Computed values

HSE06 predicts that an N-decorated As vacancy near the Al2O3 interface on the As-terminated GaAs(001) surface (0.7 Å into the GaAs from interface 1, the upper As-terminated (001) face of GaAs against Al2O3) (remark: one site in one model; shallow levels aren't counted) has an equilibrium defect charge state across the full band gap of GaAs of 0.00 e.